According to GGA-PBE, chalcopyrite ZnGeAs2 has a heat of formation of -0.17 eV per atom. In experiments on it, the formation enthalpy is -73.2 kJ/mol.

At the MACE-MPA-0 (machine-learned potential) level, AlCoTa (Cmmm) shows a heat of formation of -0.20 eV per atom.